Relaxed structures from a DFT study of W on Nb's site at the 1/2⟨111⟩ edge dislocation in Nb (Im-3m)

They can include metastable forms and reference structures, such as a clean host or a free molecule. Learned potentials proposed many of the starting structures, and made any amorphous part.

The defect in the dipole's cell (Nb413W), relaxed in PBEsol with the first 231 atoms held:
414
Lattice="32.6508 0 0 0.5205 27.8185 -2.6723 0 0 8.0168" pbc="T T T"
Nb 30.641 17.416 -1.363
Nb 0.674 17.587 -1.374
Nb 3.41 17.716 -1.375
Nb 6.192 17.789 -1.361
Nb 8.995 17.804 -1.336
Nb 33.038 22.281 -1.326
Nb 3.279 22.367 -1.34
Nb 6.155 22.422 -1.344
Nb 32.827 26.71 -1.335
Nb 3.171 26.859 -1.346
Nb 6.121 26.969 -1.348
Nb 3.302 5.685 -0.053
Nb 6.39 5.885 -0.086
Nb 30.233 0.993 -0.014
Nb 0.581 1.146 -0.026
Nb 3.584 1.307 -0.032
Nb 6.557 1.438 -0.029
Nb 27.224 5.407 -0.016
Nb 30.104 5.469 -0.021
Nb 0.351 5.561 -0.037
Nb 21.573 10.046 -0.038
Nb 24.371 10.016 -0.019
Nb 27.172 10.042 0.006
Nb 18.805 10.137 -0.041
Nb 29.946 10.129 0.016
Nb 16.091 10.279 -0.03
Nb 32.67 10.267 0.012
Nb 2.693 10.448 0
Nb 13.425 10.468 -0.014
Nb 5.356 10.669 -0.003
Nb 10.761 10.688 -0.009
Nb 8.059 10.792 -0.005
Nb 27.14 14.761 -0.001
Nb 29.842 14.923 -0.013
Nb 32.517 15.11 -0.025
Nb 2.559 15.285 -0.034
Nb 5.293 15.411 -0.029
Nb 10.831 15.423 0.014
Nb 8.061 15.461 -0.008
Nb 32.262 19.936 -0.008
Nb 2.405 20.04 -0.023
Nb 5.227 20.105 -0.019
Nb 8.063 20.132 -0.009
Nb 31.93 24.455 0.021
Nb 2.25 24.59 0.007
Nb 5.172 24.683 -0.001
Nb 8.065 24.728 -0.011
Nb 9.659 5.895 0.06
Nb 4.67 8.166 1.25
Nb 7.227 8.385 1.241
Nb 29.187 3.184 1.31
Nb 32.135 3.3 1.299
Nb 2.482 3.455 1.286
Nb 5.515 3.633 1.29
Nb 8.533 3.694 1.328
Nb 23.418 7.691 1.316
Nb 26.255 7.699 1.328
Nb 29.085 7.746 1.334
Nb 17.778 7.8 1.318
Nb 31.895 7.833 1.331
Nb 15.009 7.916 1.344
Nb 2.006 7.959 1.305
Nb 20.691 12.442 1.295
Nb 23.449 12.367 1.309
Nb 26.223 12.377 1.333
Nb 28.975 12.471 1.346
Nb 17.977 12.588 1.302
Nb 31.684 12.628 1.341
Nb 1.711 12.812 1.332
Nb 15.299 12.77 1.318
Nb 4.395 12.996 1.317
Nb 12.624 12.958 1.338
Nb 7.131 13.103 1.322
Nb 9.905 13.091 1.343
Nb 28.869 17.274 1.317
Nb 31.532 17.478 1.306
Nb 1.579 17.634 1.296
Nb 4.333 17.747 1.3
Nb 7.125 17.8 1.319
Nb 9.928 17.796 1.343
Nb 1.353 22.313 1.34
Nb 4.239 22.39 1.33
Nb 7.11 22.431 1.327
Nb 1.178 26.762 1.334
Nb 4.16 26.903 1.324
Nb 7.095 26.991 1.324
Nb 12.324 8.103 1.392
Nb 9.76 8.363 1.449
Nb 31.087 22.209 1.356
Nb 1.583 1.199 2.643
Nb 4.579 1.356 2.639
Nb 7.54 1.46 2.65
Nb 31.067 5.497 2.647
Nb 1.327 5.598 2.631
Nb 4.307 5.744 2.611
Nb 7.445 5.911 2.619
Nb 22.504 10.029 2.639
Nb 19.723 10.1 2.63
Nb 16.988 10.227 2.637
Nb 0.761 15.171 2.644
Nb 3.465 15.334 2.638
Nb 6.213 15.436 2.649
Nb 3.344 20.066 2.65
Nb 31.23 1.042 2.654
Nb 28.182 5.424 2.655
Nb 10.708 5.841 2.738
Nb 25.306 10.019 2.662
Nb 28.101 10.064 2.683
Nb 30.86 10.171 2.688
Nb 0.913 10.322 2.68
Nb 14.311 10.4 2.653
Nb 3.578 10.52 2.668
Nb 11.655 10.622 2.663
Nb 6.257 10.727 2.669
Nb 8.96 10.781 2.669
Nb 28.047 14.807 2.669
Nb 30.734 14.987 2.653
Nb 11.748 15.392 2.689
Nb 8.987 15.458 2.673
Nb 30.434 19.843 2.684
Nb 0.537 19.975 2.656
Nb 6.172 20.118 2.656
Nb 9.008 20.131 2.667
Nb 32.925 24.504 2.688
Nb 3.228 24.626 2.676
Nb 6.139 24.705 2.668
Nb 5.519 8.267 3.889
Nb 30.165 3.218 3.98
Nb 0.478 3.348 3.967
Nb 3.492 3.516 3.958
Nb 6.523 3.672 3.973
Nb 9.539 3.677 4.014
Nb 21.529 7.71 3.985
Nb 24.364 7.689 3.992
Nb 27.2 7.711 4.003
Nb 30.025 7.771 4.008
Nb 0.172 7.871 3.996
Nb 15.926 7.873 4.006
Nb 2.905 8.016 3.965
Nb 13.208 8.029 4.043
Nb 8.07 8.384 3.988
Nb 21.606 12.408 3.969
Nb 24.373 12.36 3.989
Nb 27.144 12.4 4.012
Nb 18.876 12.534 3.97
Nb 29.883 12.518 4.019
Nb 16.19 12.708 3.986
Nb 32.579 12.689 4.011
Nb 2.602 12.876 4
Nb 13.518 12.897 4.004
Nb 5.299 13.046 3.986
Nb 8.057 13.111 4.001
Nb 10.819 13.059 4.019
Nb 29.754 17.349 3.986
Nb 32.425 17.535 3.974
Nb 2.492 17.678 3.969
Nb 5.261 17.772 3.977
Nb 8.06 17.805 4
Nb 32.066 22.247 4.025
Nb 2.317 22.342 4.008
Nb 5.198 22.408 4.001
Nb 8.063 22.436 3.999
Nb 31.825 26.657 4.012
Nb 2.176 26.812 4.002
Nb 5.144 26.94 3.997
Nb 8.065 27.003 3.995
Nb 10.613 8.295 4.126
Nb 32.231 1.093 5.322
Nb 2.585 1.254 5.315
Nb 5.571 1.402 5.312
Nb 8.523 1.462 5.334
Nb 29.142 5.445 5.326
Nb 32.032 5.528 5.313
Nb 2.31 5.639 5.299
Nb 5.342 5.82 5.266
Nb 23.437 10.02 5.318
Nb 26.24 10.027 5.343
Nb 20.645 10.069 5.304
Nb 17.893 10.18 5.306
Nb 15.199 10.337 5.321
Nb 1.804 10.383 5.349
Nb 12.541 10.544 5.335
Nb 4.464 10.599 5.34
Nb 9.86 10.743 5.339
Nb 7.158 10.771 5.339
Nb 26.226 14.729 5.34
Nb 28.947 14.862 5.337
Nb 31.625 15.049 5.323
Nb 1.658 15.23 5.313
Nb 4.376 15.377 5.312
Nb 7.136 15.454 5.328
Nb 31.343 19.893 5.346
Nb 1.47 20.009 5.324
Nb 4.285 20.088 5.324
Nb 7.117 20.128 5.332
Nb 4.203 24.656 5.346
Nb 7.102 24.72 5.337
Nb 11.752 5.76 5.393
Nb 8.58 5.912 5.356
Nb 29.026 10.093 5.359
Nb 31.768 10.217 5.36
Nb 9.91 15.445 5.353
Nb 12.66 15.353 5.362
Nb 1.266 24.55 5.356
Nb 31.147 3.257 6.648
Nb 1.477 3.4 6.634
Nb 4.504 3.579 6.631
Nb 3.794 8.084 6.621
Nb 6.368 8.347 6.551
Nb 22.526 12.383 6.646
Nb 19.78 12.485 6.64
Nb 7.53 3.692 6.659
Nb 22.473 7.699 6.658
Nb 25.31 7.691 6.669
Nb 28.143 7.726 6.677
Nb 16.848 7.834 6.669
Nb 30.961 7.8 6.679
Nb 1.093 7.912 6.66
Nb 14.101 7.968 6.701
Nb 8.903 8.386 6.742
Nb 25.299 12.364 6.67
Nb 28.062 12.431 6.688
Nb 17.082 12.647 6.652
Nb 30.786 12.571 6.689
Nb 0.82 12.751 6.68
Nb 14.409 12.833 6.669
Nb 3.497 12.938 6.667
Nb 11.725 13.014 6.689
Nb 6.211 13.083 6.66
Nb 8.982 13.107 6.681
Nb 11.458 8.194 6.768
Nb 25.285 17.04 -1.354
Nb 22.583 17.1 -1.353
Nb 27.983 17.197 -1.357
Nb 23.774 21.916 -1.393
Nb 20.63 22.113 -1.377
Nb 17.669 22.24 -1.38
Nb 14.762 22.343 -1.364
Nb 11.882 22.41 -1.353
Nb 23.879 26.36 -1.35
Nb 17.933 26.64 -1.361
Nb 14.93 26.809 -1.357
Nb 11.957 26.942 -1.354
Nb 9.033 27.004 -1.352
Nb 19.91 17.308 -1.349
Nb 17.249 17.508 -1.333
Nb 14.547 17.659 -1.32
Nb 11.789 17.763 -1.32
Nb 27.04 21.977 -1.276
Nb 30.099 22.168 -1.312
Nb 9.017 22.437 -1.348
Nb 26.835 26.402 -1.327
Nb 20.908 26.455 -1.345
Nb 29.82 26.548 -1.328
Nb 21.853 19.567 -0.131
Nb 24.349 0.814 -0.01
Nb 21.438 0.858 -0.011
Nb 27.268 0.867 -0.012
Nb 18.485 0.978 -0.005
Nb 15.484 1.141 0
Nb 12.478 1.309 0.003
Nb 9.506 1.443 -0.002
Nb 21.5 5.404 -0.009
Nb 24.361 5.384 -0.014
Nb 18.624 5.463 0.002
Nb 15.725 5.556 0.021
Nb 12.765 5.692 0.037
Nb 24.377 14.711 -0.019
Nb 21.622 14.778 -0.034
Nb 18.928 14.949 -0.017
Nb 16.257 15.136 0
Nb 13.567 15.307 0.016
Nb 24.401 19.439 -0.038
Nb 19.242 19.817 -0.049
Nb 29.541 19.784 0.025
Nb 16.514 19.966 -0.016
Nb 10.9 20.117 -0.001
Nb 13.722 20.062 -0.001
Nb 25.873 24.141 0.008
Nb 22.825 24.157 -0.033
W 19.819 24.321 -0.045
Nb 28.908 24.282 0.028
Nb 16.848 24.492 -0.045
Nb 13.867 24.626 -0.033
Nb 10.953 24.707 -0.022
Nb 26.945 19.523 0.102
Nb 20.501 3.144 1.336
Nb 23.393 3.091 1.325
Nb 26.28 3.108 1.318
Nb 17.572 3.247 1.349
Nb 20.587 7.726 1.313
Nb 23.483 17.053 1.316
Nb 26.185 17.077 1.316
Nb 20.794 17.23 1.321
Nb 18.138 17.446 1.334
Nb 15.456 17.614 1.349
Nb 24.904 21.912 1.34
Nb 21.663 22.014 1.253
Nb 18.661 22.215 1.272
Nb 15.726 22.313 1.301
Nb 9.97 22.432 1.323
Nb 12.839 22.392 1.316
Nb 21.906 26.423 1.308
Nb 24.864 26.355 1.33
Nb 27.826 26.447 1.347
Nb 18.937 26.563 1.294
Nb 30.822 26.603 1.343
Nb 15.93 26.753 1.311
Nb 12.941 26.904 1.317
Nb 10.003 26.993 1.32
Nb 14.588 3.399 1.364
Nb 11.556 3.587 1.362
Nb 12.713 17.735 1.354
Nb 28.085 22.054 1.379
Nb 22.701 19.48 2.53
Nb 22.532 14.741 2.64
Nb 19.821 14.886 2.649
Nb 20.129 19.751 2.605
Nb 17.432 19.923 2.646
Nb 23.857 24.132 2.65
Nb 20.822 24.256 2.597
Nb 17.822 24.441 2.621
Nb 14.849 24.587 2.634
Nb 11.921 24.685 2.646
Nb 22.408 0.829 2.662
Nb 25.317 0.82 2.661
Nb 19.474 0.932 2.665
Nb 28.25 0.902 2.661
Nb 16.488 1.081 2.673
Nb 13.482 1.252 2.675
Nb 10.493 1.408 2.675
Nb 19.585 5.438 2.669
Nb 22.454 5.391 2.661
Nb 25.313 5.386 2.657
Nb 16.697 5.521 2.687
Nb 13.761 5.64 2.702
Nb 25.302 14.714 2.66
Nb 17.148 15.075 2.668
Nb 14.467 15.254 2.684
Nb 25.236 19.434 2.716
Nb 27.79 19.621 2.747
Nb 14.656 20.033 2.669
Nb 11.843 20.103 2.672
Nb 26.882 24.173 2.692
Nb 29.92 24.345 2.7
Nb 9.027 24.729 2.658
Nb 22.711 21.95 3.921
Nb 21.467 3.118 4.006
Nb 24.355 3.089 3.994
Nb 27.245 3.128 3.987
Nb 18.552 3.207 4.019
Nb 15.588 3.344 4.032
Nb 12.569 3.524 4.036
Nb 18.711 7.77 3.987
Nb 24.384 17.03 3.989
Nb 27.087 17.13 3.986
Nb 21.685 17.157 3.994
Nb 19.026 17.381 4.001
Nb 16.356 17.562 4.016
Nb 13.633 17.7 4.026
Nb 10.86 17.783 4.021
Nb 29.101 22.118 4.04
Nb 19.638 22.152 3.957
Nb 16.699 22.281 3.967
Nb 10.925 22.423 3.993
Nb 13.802 22.37 3.985
Nb 22.894 26.385 3.986
Nb 25.846 26.371 4.013
Nb 19.927 26.53 3.983
Nb 28.82 26.496 4.019
Nb 16.932 26.697 3.982
Nb 13.934 26.859 3.989
Nb 10.978 26.972 3.991
Nb 25.986 21.925 4.063
Nb 23.559 19.443 5.233
Nb 21.005 19.668 5.249
Nb 23.381 0.818 5.337
Nb 26.292 0.841 5.333
Nb 20.456 0.888 5.337
Nb 29.238 0.945 5.333
Nb 17.486 1.03 5.345
Nb 14.483 1.196 5.347
Nb 11.485 1.36 5.348
Nb 20.543 5.419 5.337
Nb 23.407 5.384 5.332
Nb 26.268 5.394 5.328
Nb 23.452 14.719 5.318
Nb 20.718 14.829 5.315
Nb 18.038 15.012 5.335
Nb 18.345 19.876 5.307
Nb 15.587 20.002 5.335
Nb 9.954 20.126 5.342
Nb 12.783 20.084 5.344
Nb 24.862 24.125 5.341
Nb 21.841 24.2 5.306
Nb 18.831 24.384 5.325
Nb 15.834 24.544 5.307
Nb 9.989 24.722 5.326
Nb 12.89 24.658 5.316
Nb 17.661 5.49 5.352
Nb 14.746 5.597 5.369
Nb 15.364 15.197 5.351
Nb 26.092 19.456 5.441
Nb 28.657 19.711 5.39
Nb 27.892 24.222 5.371
Nb 30.928 24.403 5.37
Nb 22.431 3.104 6.674
Nb 25.317 3.095 6.665
Nb 19.529 3.175 6.686
Nb 28.214 3.153 6.657
Nb 16.582 3.296 6.698
Nb 13.58 3.458 6.71
Nb 10.547 3.64 6.699
Nb 19.647 7.746 6.658

The defect in the dipole's cell (Nb413W), relaxed in PBEsol with the first 231 atoms held:
414
Lattice="32.6508 0 0 0.5205 27.8185 -2.6723 0 0 8.0168" pbc="T T T"
Nb 17.668 22.239 -1.383
Nb 14.759 22.342 -1.365
Nb 11.879 22.409 -1.353
Nb 20.927 26.477 -1.362
Nb 17.927 26.644 -1.361
Nb 14.924 26.809 -1.356
Nb 11.954 26.943 -1.353
Nb 9.033 27.004 -1.351
Nb 17.246 17.505 -1.334
Nb 14.547 17.658 -1.321
Nb 8.995 17.804 -1.336
Nb 11.789 17.762 -1.32
Nb 9.017 22.437 -1.348
Nb 3.302 5.685 -0.053
Nb 6.39 5.885 -0.086
Nb 19.835 24.319 -0.05
Nb 21.44 0.858 -0.006
Nb 18.482 0.978 -0.004
Nb 15.481 1.141 0.003
Nb 12.477 1.31 0.004
Nb 6.557 1.438 -0.029
Nb 9.505 1.443 -0.002
Nb 21.5 5.403 -0.008
Nb 24.36 5.384 -0.013
Nb 27.224 5.407 -0.016
Nb 18.624 5.462 0.002
Nb 30.104 5.469 -0.021
Nb 0.351 5.561 -0.037
Nb 15.724 5.557 0.021
Nb 12.765 5.692 0.037
Nb 21.573 10.046 -0.038
Nb 24.371 10.016 -0.019
Nb 18.805 10.137 -0.041
Nb 16.091 10.279 -0.03
Nb 13.425 10.468 -0.014
Nb 5.356 10.669 -0.003
Nb 10.761 10.688 -0.009
Nb 8.059 10.792 -0.005
Nb 18.927 14.946 -0.017
Nb 16.256 15.135 0.001
Nb 13.566 15.306 0.016
Nb 10.831 15.423 0.014
Nb 16.51 19.962 -0.017
Nb 10.899 20.116 -0.001
Nb 13.72 20.061 -0.001
Nb 16.822 24.494 -0.044
Nb 13.863 24.626 -0.031
Nb 8.065 24.728 -0.011
Nb 10.952 24.707 -0.021
Nb 9.659 5.895 0.06
Nb 4.67 8.166 1.25
Nb 7.227 8.385 1.241
Nb 20.5 3.145 1.339
Nb 23.394 3.094 1.328
Nb 26.281 3.11 1.319
Nb 17.57 3.249 1.349
Nb 32.135 3.3 1.299
Nb 2.482 3.455 1.286
Nb 5.515 3.633 1.29
Nb 8.533 3.694 1.328
Nb 20.587 7.726 1.312
Nb 23.418 7.691 1.316
Nb 26.255 7.699 1.328
Nb 29.085 7.746 1.334
Nb 17.778 7.8 1.318
Nb 31.895 7.833 1.331
Nb 15.009 7.916 1.344
Nb 2.006 7.959 1.305
Nb 20.691 12.442 1.295
Nb 17.977 12.588 1.302
Nb 15.299 12.77 1.318
Nb 12.624 12.958 1.338
Nb 7.131 13.103 1.322
Nb 9.905 13.091 1.343
Nb 18.135 17.444 1.333
Nb 15.454 17.611 1.349
Nb 9.928 17.796 1.343
Nb 18.651 22.197 1.285
Nb 15.723 22.312 1.301
Nb 9.97 22.432 1.323
Nb 12.837 22.391 1.317
Nb 18.929 26.586 1.311
Nb 15.924 26.755 1.314
Nb 12.938 26.906 1.319
Nb 7.095 26.991 1.324
Nb 10.002 26.994 1.32
Nb 14.587 3.4 1.363
Nb 11.556 3.588 1.361
Nb 12.324 8.103 1.392
Nb 9.76 8.363 1.449
Nb 12.713 17.734 1.354
Nb 4.579 1.356 2.639
Nb 7.54 1.46 2.65
Nb 31.067 5.497 2.647
Nb 1.327 5.598 2.631
Nb 4.307 5.744 2.611
Nb 7.445 5.911 2.619
Nb 22.504 10.029 2.639
Nb 19.723 10.1 2.63
Nb 16.988 10.227 2.637
Nb 19.82 14.884 2.649
Nb 17.428 19.921 2.644
Nb 17.82 24.44 2.623
Nb 14.843 24.587 2.638
Nb 11.918 24.685 2.648
Nb 22.415 0.834 2.666
Nb 19.474 0.93 2.667
Nb 16.484 1.085 2.673
Nb 13.477 1.254 2.675
Nb 10.491 1.409 2.674
Nb 19.585 5.438 2.669
Nb 22.454 5.392 2.662
Nb 25.314 5.388 2.658
Nb 28.182 5.424 2.655
Nb 16.697 5.521 2.687
Nb 13.761 5.641 2.702
Nb 10.708 5.841 2.738
Nb 14.311 10.4 2.653
Nb 11.655 10.622 2.663
Nb 6.257 10.727 2.669
Nb 8.96 10.781 2.669
Nb 17.146 15.073 2.667
Nb 14.467 15.253 2.684
Nb 11.748 15.392 2.689
Nb 8.987 15.458 2.673
Nb 14.654 20.033 2.669
Nb 11.842 20.102 2.672
Nb 9.026 24.729 2.659
Nb 5.519 8.267 3.889
Nb 21.468 3.121 4.008
Nb 24.356 3.092 3.997
Nb 27.246 3.13 3.988
Nb 18.552 3.208 4.018
Nb 0.478 3.348 3.967
Nb 15.587 3.345 4.031
Nb 3.492 3.516 3.958
Nb 12.568 3.525 4.036
Nb 6.523 3.672 3.973
Nb 9.539 3.677 4.014
Nb 21.529 7.71 3.985
Nb 24.364 7.689 3.992
Nb 27.2 7.711 4.003
Nb 18.711 7.77 3.987
Nb 30.025 7.771 4.008
Nb 0.172 7.871 3.996
Nb 15.926 7.873 4.006
Nb 2.905 8.016 3.965
Nb 13.208 8.029 4.043
Nb 8.07 8.384 3.988
Nb 21.606 12.408 3.969
Nb 18.876 12.534 3.97
Nb 16.19 12.708 3.986
Nb 13.518 12.897 4.004
Nb 8.057 13.111 4.001
Nb 10.819 13.059 4.019
Nb 19.022 17.378 4
Nb 16.354 17.561 4.016
Nb 13.632 17.699 4.026
Nb 10.86 17.782 4.021
Nb 16.693 22.278 3.967
Nb 10.923 22.423 3.994
Nb 13.797 22.369 3.985
Nb 19.931 26.53 3.982
Nb 16.925 26.699 3.984
Nb 13.928 26.86 3.991
Nb 8.065 27.003 3.995
Nb 10.976 26.972 3.992
Nb 10.613 8.295 4.126
Nb 20.46 0.89 5.339
Nb 17.484 1.03 5.343
Nb 14.479 1.197 5.348
Nb 5.571 1.402 5.312
Nb 11.483 1.362 5.349
Nb 8.523 1.462 5.334
Nb 20.543 5.418 5.339
Nb 23.407 5.386 5.333
Nb 26.268 5.395 5.329
Nb 29.142 5.445 5.326
Nb 32.032 5.528 5.313
Nb 2.31 5.639 5.299
Nb 5.342 5.82 5.266
Nb 23.437 10.02 5.318
Nb 20.645 10.069 5.304
Nb 17.893 10.18 5.306
Nb 15.199 10.337 5.321
Nb 12.541 10.544 5.335
Nb 4.464 10.599 5.34
Nb 9.86 10.743 5.339
Nb 7.158 10.771 5.339
Nb 18.036 15.011 5.334
Nb 18.34 19.873 5.304
Nb 15.585 20 5.336
Nb 9.954 20.126 5.343
Nb 12.782 20.083 5.344
Nb 18.825 24.383 5.294
Nb 15.83 24.543 5.306
Nb 9.988 24.722 5.328
Nb 12.888 24.658 5.317
Nb 17.661 5.49 5.352
Nb 14.746 5.596 5.37
Nb 11.752 5.76 5.393
Nb 8.58 5.912 5.356
Nb 15.363 15.196 5.351
Nb 9.91 15.445 5.353
Nb 12.66 15.353 5.362
Nb 1.477 3.4 6.634
Nb 4.504 3.579 6.631
Nb 3.794 8.084 6.621
Nb 6.368 8.347 6.551
Nb 19.78 12.485 6.64
Nb 22.432 3.104 6.676
Nb 25.318 3.097 6.667
Nb 19.529 3.174 6.687
Nb 16.581 3.294 6.699
Nb 13.58 3.459 6.709
Nb 10.547 3.64 6.699
Nb 7.53 3.692 6.659
Nb 19.647 7.746 6.658
Nb 22.473 7.699 6.658
Nb 25.31 7.691 6.669
Nb 28.143 7.726 6.677
Nb 16.848 7.834 6.669
Nb 30.961 7.8 6.679
Nb 1.093 7.912 6.66
Nb 14.101 7.968 6.701
Nb 8.903 8.386 6.742
Nb 17.082 12.647 6.652
Nb 14.409 12.833 6.669
Nb 11.725 13.014 6.689
Nb 8.982 13.107 6.681
Nb 11.458 8.194 6.768
Nb 25.285 17.043 -1.358
Nb 22.581 17.095 -1.355
Nb 27.983 17.207 -1.36
Nb 30.638 17.425 -1.362
Nb 0.667 17.594 -1.37
Nb 3.405 17.718 -1.373
Nb 6.191 17.789 -1.36
Nb 23.807 21.913 -1.389
Nb 20.652 22.088 -1.403
Nb 19.906 17.304 -1.349
Nb 27.067 21.975 -1.28
Nb 30.105 22.158 -1.308
Nb 33.034 22.277 -1.323
Nb 3.275 22.366 -1.339
Nb 6.154 22.422 -1.343
Nb 23.893 26.362 -1.35
Nb 26.844 26.404 -1.326
Nb 29.824 26.545 -1.328
Nb 32.827 26.709 -1.335
Nb 3.17 26.859 -1.346
Nb 6.121 26.97 -1.348
Nb 21.843 19.558 -0.135
Nb 19.235 19.815 -0.053
Nb 24.354 0.815 -0.008
Nb 27.272 0.867 -0.01
Nb 30.232 0.991 -0.015
Nb 0.581 1.145 -0.027
Nb 3.584 1.306 -0.032
Nb 27.173 10.043 0.006
Nb 29.946 10.131 0.016
Nb 32.669 10.269 0.012
Nb 2.692 10.449 0
Nb 24.379 14.711 -0.021
Nb 21.622 14.776 -0.035
Nb 27.141 14.766 -0.005
Nb 29.841 14.933 -0.014
Nb 32.514 15.12 -0.025
Nb 2.554 15.288 -0.033
Nb 5.29 15.412 -0.028
Nb 8.06 15.461 -0.008
Nb 24.389 19.436 -0.031
Nb 29.545 19.779 0.049
Nb 32.261 19.934 0
Nb 2.401 20.04 -0.017
Nb 5.226 20.105 -0.017
Nb 8.063 20.132 -0.009
Nb 25.891 24.139 0.008
Nb 22.871 24.154 -0.032
Nb 28.92 24.275 0.03
Nb 31.931 24.45 0.02
Nb 2.248 24.59 0.008
Nb 5.17 24.682 -0.001
Nb 26.934 19.529 0.097
Nb 29.187 3.183 1.31
Nb 23.45 12.367 1.308
Nb 26.224 12.379 1.333
Nb 28.976 12.477 1.345
Nb 31.683 12.635 1.34
Nb 1.709 12.816 1.331
Nb 4.393 12.997 1.317
Nb 23.481 17.05 1.313
Nb 26.183 17.084 1.314
Nb 20.79 17.224 1.32
Nb 28.867 17.285 1.316
Nb 31.522 17.507 1.32
Nb 1.577 17.638 1.3
Nb 4.332 17.749 1.302
Nb 7.125 17.8 1.319
Nb 24.94 21.908 1.347
Nb 21.69 22.007 1.251
Nb 1.353 22.31 1.342
Nb 4.239 22.388 1.331
Nb 7.11 22.432 1.328
Nb 21.921 26.427 1.311
Nb 24.876 26.357 1.334
Nb 27.835 26.444 1.349
Nb 30.826 26.598 1.341
Nb 1.177 26.76 1.332
Nb 4.159 26.903 1.324
Nb 28.103 22.044 1.379
Nb 31.088 22.174 1.377
Nb 22.69 19.476 2.53
Nb 1.583 1.2 2.644
Nb 22.533 14.739 2.638
Nb 0.757 15.18 2.645
Nb 3.461 15.338 2.639
Nb 6.212 15.437 2.649
Nb 20.123 19.746 2.6
Nb 20.851 24.253 2.623
Nb 25.324 0.822 2.664
Nb 28.253 0.902 2.663
Nb 31.23 1.041 2.653
Nb 25.307 10.019 2.662
Nb 28.102 10.066 2.683
Nb 30.86 10.174 2.688
Nb 0.912 10.325 2.68
Nb 3.577 10.522 2.668
Nb 25.305 14.717 2.658
Nb 28.048 14.816 2.666
Nb 30.733 14.999 2.653
Nb 25.221 19.435 2.72
Nb 27.797 19.622 2.737
W 30.435 19.832 2.687
Nb 0.512 19.971 2.66
Nb 3.345 20.067 2.653
Nb 6.172 20.119 2.657
Nb 9.008 20.131 2.667
Nb 23.879 24.13 2.653
Nb 26.9 24.167 2.693
Nb 29.928 24.337 2.701
Nb 32.924 24.499 2.687
Nb 3.226 24.624 2.677
Nb 6.137 24.705 2.668
Nb 22.741 21.94 3.919
Nb 30.164 3.217 3.98
Nb 24.374 12.361 3.989
Nb 27.146 12.404 4.011
Nb 29.883 12.525 4.018
Nb 32.576 12.696 4.01
Nb 2.601 12.878 3.999
Nb 5.298 13.047 3.986
Nb 24.381 17.032 3.986
Nb 27.084 17.136 3.983
Nb 21.681 17.153 3.993
Nb 29.754 17.382 3.972
Nb 32.419 17.545 3.975
Nb 2.489 17.682 3.97
Nb 5.26 17.772 3.979
Nb 8.06 17.805 4.001
Nb 19.646 22.15 3.951
Nb 29.135 22.087 4.022
Nb 32.069 22.236 4.024
Nb 2.315 22.339 4.008
Nb 5.198 22.408 4.002
Nb 8.063 22.437 3.999
Nb 22.91 26.387 3.987
Nb 25.861 26.371 4.015
Nb 28.827 26.491 4.021
Nb 31.826 26.653 4.013
Nb 2.175 26.812 4
Nb 5.143 26.94 3.996
Nb 26.019 21.923 4.062
Nb 23.55 19.439 5.239
Nb 20.996 19.66 5.244
Nb 23.387 0.818 5.338
Nb 26.296 0.841 5.335
Nb 29.24 0.943 5.333
Nb 32.23 1.092 5.321
Nb 2.584 1.253 5.314
Nb 26.241 10.028 5.343
Nb 1.804 10.384 5.348
Nb 23.454 14.72 5.316
Nb 26.228 14.733 5.337
Nb 20.718 14.826 5.314
Nb 28.948 14.872 5.334
Nb 31.623 15.06 5.321
Nb 1.655 15.235 5.315
Nb 4.374 15.378 5.313
Nb 7.135 15.454 5.329
Nb 31.332 19.893 5.323
Nb 1.47 20.01 5.326
Nb 4.285 20.088 5.325
Nb 7.116 20.128 5.333
Nb 24.883 24.124 5.338
Nb 21.862 24.197 5.301
Nb 4.202 24.657 5.347
Nb 7.101 24.72 5.337
Nb 29.026 10.095 5.358
Nb 31.768 10.22 5.359
Nb 26.085 19.459 5.437
Nb 28.652 19.715 5.377
Nb 27.909 24.216 5.371
Nb 30.933 24.396 5.37
Nb 1.266 24.551 5.357
Nb 31.146 3.256 6.648
Nb 22.526 12.383 6.645
Nb 28.214 3.153 6.657
Nb 25.3 12.365 6.669
Nb 28.063 12.434 6.687
Nb 30.785 12.578 6.688
Nb 0.818 12.754 6.679
Nb 3.495 12.939 6.666
Nb 6.21 13.083 6.66
